Simulation summary

Crystal, System, Theory, Remark, Partial charge of the reacting C atom at the transition state from Bader analysis [e], Partial charge of the reacting H atom at the transition state from Bader analysis [e]
clean tungsten (110) surface, "reaction HfCp(NMe2)3 → C11H22HfN3* + H* (by C-H scission; HfCp(NMe2)3 = (cyclopentadienyl)tris(dimethylamido)hafnium) at a full inhibitor layer of butyl(dimethylamino)dimethylsilane (bound by SiMe2(nBu)(NMe2) → SiC8H20N* + ½ H2; 2.0 per nm²), less one molecule per cell,, surface cell area 1.48 nm²", r2SCAN+rVV10, -, -0.56, -0.18
clean molybdenum (110) surface, "reaction Mo(PhEt)2 → C16H19Mo* + H* (by C-H scission; Mo(PhEt)2 = bis(ethylbenzene)molybdenum) at a full inhibitor layer of butanethiol (bound by BuSH → C4H9S* + ½ H2; 5.9 per nm²), less one molecule per cell,, surface cell area 1.54 nm²", r2SCAN+rVV10, an unconfirmed saddle, -0.22, -0.21